{"compound": "InAl3Ga2N6", "space_group": "Cm, no. 8", "method": "GGA-PBE", "mean separation ⟨d⟩ between gallium and its 4 closest neighbors [Å]": 1.983, "mean separation ⟨d⟩ between aluminum and its 4 closest neighbors [Å]": 1.924}
{"compound": "In2Ga2PAs2Sb", "space_group": "Pm, no. 6", "method": "GGA-PBEsol", "mean separation ⟨d⟩ between gallium and its 4 closest neighbors [Å]": 2.506, "mean separation ⟨d⟩ between indium and its 4 closest neighbors [Å]": 2.642}
{"compound": "In2Ga3BAl2P8", "space_group": "Pm, no. 6", "method": "r²SCAN", "mean separation ⟨d⟩ between gallium and its 4 closest neighbors [Å]": 2.371, "mean separation ⟨d⟩ between boron and its 4 closest neighbors [Å]": 2.124}
{"compound": "beta-AlGaO3", "space_group": "C2/m", "method": "GGA-PBE", "mean separation ⟨d⟩ between gallium and its 4 closest neighbors [Å]": 1.990, "mean separation ⟨d⟩ between aluminum and its 4 closest neighbors [Å]": 1.787}
{"compound": "ordered Al1.5Ga0.5O3", "space_group": "Cm, no. 8", "method": "GGA-PBEsol", "mean separation ⟨d⟩ between gallium and its 4 closest neighbors [Å]": 1.956, "mean separation ⟨d⟩ between aluminum and its 4 closest neighbors [Å]": 1.817}
{"compound": "Al5GaAs2Sb4", "space_group": "C2, no. 5", "method": "DFT-LDA", "mean separation ⟨d⟩ between gallium and its 4 closest neighbors [Å]": 2.551, "mean separation ⟨d⟩ between aluminum and its 4 closest neighbors [Å]": 2.579}
{"compound": "ordered Ga0.75Al0.25N", "space_group": "Cm, no. 8", "method": "DFT-LDA", "mean separation ⟨d⟩ between gallium and its 4 closest neighbors [Å]": 1.930}
{"compound": "InGa5AsSb5", "space_group": "Cm, no. 8", "method": "r²SCAN", "mean separation ⟨d⟩ between gallium and its 4 closest neighbors [Å]": 2.630, "mean separation ⟨d⟩ between indium and its 4 closest neighbors [Å]": 2.788}